DFT results

1. Si, Cr–Zn defect pair (Cr_i–Zn_Si), charge -1, spin 5/2, about C3v symmetry, nucleus: Si with 4 Si at 2.36 Å, 4.59 Å from the atom with the most spin, mean of 3 alike: HSE06 (remark: the isotropic part lacks core polarization) smallest-magnitude principal value of the ²⁹Si hyperfine tensor -3.30 MHz, intermediate-magnitude principal value of the ²⁹Si hyperfine tensor -3.46 MHz, ²⁹Si principal hyperfine coupling constant of largest magnitude -3.95 MHz
2. 3C-SiC [F-43m], Mo on Si's site, 3C polytype, charge +1, spin 1/2, about D2d symmetry, nucleus: Si with 4 C at 1.88 to 1.89 Å, 4.36 Å from the atom with the most spin, mean of 4 alike: HSE06 (remark: the isotropic part lacks core polarization) smallest-magnitude principal value of the ²⁹Si hyperfine tensor -0.90 MHz, intermediate-magnitude principal value of the ²⁹Si hyperfine tensor -0.92 MHz, ²⁹Si principal hyperfine coupling constant of largest magnitude -1.53 MHz
3. α-quartz SiO2, S–C defect pair (S_O–C_Si), charge -1, spin 1/2, about C1 symmetry, nucleus: Si with 4 O at 1.60 to 1.62 Å, 2.92 Å from the atom with the most spin: HSE06 (remark: a lower, rearranged state exists; the isotropic part lacks core polarization) smallest-magnitude principal value of the ²⁹Si hyperfine tensor -30.3 MHz, intermediate-magnitude principal value of the ²⁹Si hyperfine tensor -30.4 MHz, ²⁹Si principal hyperfine coupling constant of largest magnitude -39.5 MHz